First-principles data

optB88-vdW run on Al1 La2 Ni4 P3 (P4̄m2), Ga atom occupying an Al lattice site, substitution level 1/4 finished: density of states within about 0.4 eV of the Fermi level = 0.584 states/eV per atom
BEEF-vdW run on AlB2-type MgB2 (P6/mmm), Br substituting for B, 1 in 48 finished: density of states within about 0.4 eV of the Fermi level = 0.199 states/eV per atom
DFT (r2SCAN) run on FeIn2O4 (I41/amd), neutral Fe vacancy, 28-atom cell (remark: doubtful) finished: density of states within about 0.4 eV of the Fermi level = 0.129 states/eV per atom
SevenNet-l3i5+D3(BJ) (machine-learned potential) run on Bi3 S1 Sb1 Te5 (Cm), neutral Cu interstitial, 30-atom supercell, elemental reference states finished: formation energy = 0.49 eV
HSEsol+SOC run on N2 S1 Te2 Y4(110) (C2/m), slab thickness = 11.1 Å finished: computed smallest direct gap = 2.305 eV
DFT (r2SCAN) run on Au6 Cu1 (P4/mmm), neutral Au vacancy (10-fold site), supercell of 28 atoms finished: density of states within about 0.4 eV of the Fermi level = 0.277 states/eV per atom
DFT (r2SCAN) run on Mo1 Ni2 Ru2 (Fmm2) finished: density of states within about 0.4 eV of the Fermi level = 1.191 states/eV per atom, shear modulus (Hill average) = 111.3 GPa, Young's modulus (Hill average) = 294.1 GPa, Poisson's ratio (Hill average) = 0.321, longitudinal speed of sound in a polycrystal = 6.241 km/s, transverse speed of sound in a polycrystal = 3.207 km/s
hybrid DFT (HSE06) run on P2 S6 Sb1 Tl1 (P2₁), Cd atom occupying a Tl lattice site, substitution level 1/4 finished: substitution energy = 1.06 eV
DFT (r2SCAN) run on Al3GaSb3As (R3m), Hg substituting for Ga, 1 in 4 finished: lattice constant a = 8.570 Å, lattice constant c = 10.53 Å, mean distance from the doped site to its 4 nearest neighbours = 2.744 Å, change in volume per atom = 0.925 %
SOGGA11 run on Cu2 La1 Mg6 (P4/mmm), neutral Mg vacancy (site 3 of 3), supercell of 72 atoms finished: density of states within about 0.4 eV of the Fermi level = 0.585 states/eV per atom
DFT (PBEsol) run on ZrRh2Cu (Fm-3m), neutral Zr-on-Cu antisite, 32-atom cell, from the pure elements finished: formation energy = -1.97 eV
DFT (LDA) run on Br6 Tl2 Zr1 (R3̄), 2D form, 2-layer stack finished: ionization potential = 6.85 eV
DFT (PBEsol) run on Ca7 O4 Pb1 Po4 (I4̄2m) finished: formation energy = -1.98 eV per atom
r2SCAN+rVV10 run on Br2 I2 O1 W1 (C2/m), S atom occupying a Br lattice site, 25% S-doped (remark: doubtful) finished: density of states within about 0.4 eV of the Fermi level = 0.542 states/eV per atom
HSE06@PBE run on Se5 Te1(100) (C2), slab thickness = 21.1 Å finished: electron affinity = 4.84 eV
hybrid DFT (HSE06) run on Ge1 Mo1 O8 Y2 (I4̄) finished: computed widest gap near the Fermi level = 4.026 eV, computed gap between filled and empty levels = 4.026 eV
DFT (r2SCAN) run on Fe1 Pd2 Zn1(110) (P4/mmm), slab thickness = 5.9 Å (remark: doubtful: it includes the strain energy of another functional's geometry) finished: surface energy = 1.64 J/m²
r2SCAN+rVV10 run on Ca2 Mn1 O6 Sb1 (C2/m), neutral Sb vacancy, 40-atom supercell, elemental reference states (remark: not the ground state) finished: formation energy = 5.81 eV
DFT (r2SCAN) run on Pd5 Sn1 (Cmmm), neutral Pd vacancy (site 1 of 3), 36-atom supercell, Pd-rich conditions finished: formation energy = 0.75 eV
SCAN run on Mg1 Zr3 (Pmmn), neutral Mg-on-Zr antisite defect (site 2 of 2), 32-atom supercell, Mg-rich conditions (remark: doubtful: it includes the strain energy of another functional's geometry) finished: formation energy = 0.42 eV
hybrid DFT (HSE06) run on Ge2As2Te5 (P-3m1), Sb substituting for As, 1 in 8 finished: computed widest gap near the Fermi level = 0.515 eV, computed gap between filled and empty levels = 0.515 eV
DFT (PBEsol) run on Ag2 Au1 Cu4 In2 (C2/m) finished: volume = 15.3 Å³ per atom
DFT (PBEsol) run on Hg2 Mg1 Te4 Zn1 (P3m1), Ag atom occupying a Zn lattice site, substitution level 1/4 finished: substitution energy = 0.91 eV
DFT (LDA) run on Bi1 Cs2 Li1 (Cmcm), neutral Li vacancy, 32-atom supercell, elemental reference states (remark: doubtful: it includes the strain energy of another functional's geometry) finished: formation energy = 1.51 eV